1. hydroxylated α-cristobalite SiO2(101) (single silanols, 4.9 OH/nm²), reaction O-BMe2* + NH3 → O-BMe(NH2)* + CH4 (co-reactant's ligand exchange; following O-H* + BMe3 → O-BMe2* + CH4; the grafted B is bonded to one O of the surface), 1.63 nm² supercell: r²SCAN+rVV10 (remark: charges from the smooth valence density) Bader partial charge q of the O reaction center in the transition state -1.50 e, Bader partial charge q of the B reaction center in the transition state 2.14 e, Bader partial charge q of the C reaction center in the transition state -0.55 e, Bader partial charge q of the N reaction center in the transition state -1.52 e